First-principles data

Formula; Space group; Case; Method; Remark; Result
ordered Ge0.125Si0.875; R-3m, no. 166; B_Si center (next to 6 Si), 1 in 28; MN12-SX; -; DOS near E_F (about ±0.4 eV) 0.397 states/eV per atom
WCs2OBr5; I4mm, no. 107; -; DFT-PBEsol; -; volume 32 Å³ per atom
NiPt3W; C2/c, no. 15; (010) surface, 13.7 Å film; DFT-PBEsol; -; DOS near E_F (about ±0.2 eV) 0.901 states/eV per atom
ordered In0.625Ga0.125Al0.25As; Pm, no. 6; neutral V_In center (site 1 of 5), 32-atom cell, from the pure elements; DFT-HSE06; doubtful: it includes the strain energy of another functional's geometry; energy of formation 4.3 eV
IrBiP; P21/c; (110) surface, 8.6 Å film; DFT (LDA); -; electron work function 4.4 eV
δ3-MoN; -; Ge_Mo center (site 1 of 2), 1 in 16; DFT-r2SCAN; doubtful: a reported test of magnetic order or of stability may not show what is said of it; ΔE_sub 4.5 eV
W3TaSe5Te3; P3m1, no. 156; Cl_Se center (site 1 of 5), 1 in 15; rVV10; -; ΔE_sub 0.6 eV
ScLa3O6; Amm2, no. 38; (010) surface, 4.7 Å film; HSE12s+SOC; doubtful: the cell's symmetry or starting geometry may have kept it from a lower structure; ionization potential (IP) 4.6 eV
ordered Mg0.4Zn0.6S0.8Se0.2; Imm2, no. 44; (010) surface, 7.8 Å film; DFT-r2SCAN; -; theoretical minimum direct band gap 2.943 eV
anti-ReO3 Cu3N; -; Sc_Cu center, 1 in 24; DFT-r2SCAN; -; "cell parameter a 3.811 Å; average distance from the impurity site to the 2 nearest atoms 2.030 Å; volumetric strain based on volume per atom 1.746 %"
GaNiZr4; I422, no. 97; (100) surface, 6.7 Å film; DFT (LDA); doubtful: it includes the strain energy of another functional's geometry; surface formation energy 2.0 J/m²
Pt6Y2Si; R-3m, no. 166; (0001) surface, 17.3 Å film; AM05; -; DOS near E_F (about ±0.2 eV) 0.290 states/eV per atom